Ra2SO (Imm2) was studied in GGA-PBEsol, where its ΔHf equals -2.06 eV per atom.

Within MACE-MPA-0 (machine-learned potential), BiGaS3 (P21/m) is found to have a min. optical phonon freq. at Γ (imag. as negative) of 37.35 cm^-1.